First-principles data

RPBE//rev-vdW-DF2 run on Mo(CH2CHCHCH2)2 adsorbed on Mo(110) (remark: the same calculation in rev-vdW-DF2 missed its lab check) finished: formation energy referenced to solid Mo and gas-phase CH4 and H2 = 8.32 eV
HISS run on Cl_i in amorphous InGaZnO4 generated with a cooling rate of 270 K/ps, at a site where it rests at charge -1 as a chloride ion, with Cl bonded to In at 2.48 Å, In at 2.90 Å, Fermi level at the conduction band minimum, against ½Cl2 (remark: a learned potential made the glass; not checked against measurements; one site in one model) finished: E_f (q = -1) = -2.09 eV
rev-vdW-DF2 run on c-C(CH)CCCCHCH/Ru(10-15) (remark: this method missed its lab check) finished: E_f (vs. CH4(g), H2(g)) = 7.19 eV
optB88-vdW//rev-vdW-DF2 run on CH2CHC(O)CHCHCHC on the (111) surface of rhodium (remark: the same calculation in rev-vdW-DF2 missed its lab check) finished: formation energy referenced to gas-phase CH4, H2O and H2 = 6.36 eV
optB88-vdW//rev-vdW-DF2 run on Ir(Me-amd)(CO) adsorbed on Ir(111), Me-amd: N,N'-dimethylacetamidinate (remark: the same calculation in rev-vdW-DF2 missed its lab check) finished: formation energy w.r.t. Ir(s) + CH4(g) + NH3(g) + H2O(g) + H2(g) = 4.52 eV